Simulation summary

[r2SCAN meta-GGA] Pt2Mo-type MoNi2 (Immm): net magnetic moment μ = 0.00 μ_B/atom
[DFT (PBEsol)] tetragonal MnNi4 (I4/m): net magnetic moment μ = 0.00 μ_B/atom; vs experiment: Ni0.8Mn0.2 (alloy): saturation moment per atom = 0.43 μB (96 K, at elevated temperature, not extrapolated to 0 K, magnetization)
[r2SCAN meta-GGA] monoclinic Zr2Te (C2/m): net magnetic moment μ = 0.00 μ_B/atom
[r2SCAN meta-GGA] triclinic ordered Hg0.0625Cd0.4375Zn0.5Se0.5S0.5 (P1): net magnetic moment μ = 0.00 μ_B/atom
[r2SCAN meta-GGA] monoclinic Al3BN4 (Cm): net magnetic moment μ = 0.00 μ_B/atom
[r2SCAN+rVV10] orthorhombic Hf2TaMn3 (Pbcm) (remark: the magnetic order is undecided): net magnetic moment μ = 0.00 μ_B/atom
[r2SCAN meta-GGA] ZrTi2O6 (P-31m): net magnetic moment μ = 0.00 μ_B/atom
[HSE06 hybrid DFT] rock-salt EuO: net magnetic moment μ = 3.50 μ_B/atom; vs experiment: saturation moment per atom = 3.4 μB (rock-salt)
[r2SCAN+rVV10] rhombohedral Y2CS (R-3m): net magnetic moment μ = 0.00 μ_B/atom
[r2SCAN meta-GGA] orthorhombic MgPd5Hg2 (Cmmm): net magnetic moment μ = 0.00 μ_B/atom
[r2SCAN+rVV10] orthorhombic BaNd2S4 (Pnma) (remark: 4f moments left out): net magnetic moment μ = 0.00 μ_B/atom
[r2SCANh] orthorhombic Hf7Sn8GeO32 (Fmmm): net magnetic moment μ = 0.00 μ_B/atom